Compound, Space group, Theory, Remark, Energy relative to the Pa-3 phase [meV per atom]
CO2 phase III, -, mBEEF, doubtful: it includes the strain energy of another functional's geometry, 8.22
MgSe2, P-3m1, LDA (VWN), doubtful: it includes the strain energy of another functional's geometry, 411.6
orthorhombic MoO2, Pbcn, LAK, doubtful: it includes the strain energy of another functional's geometry, -40.80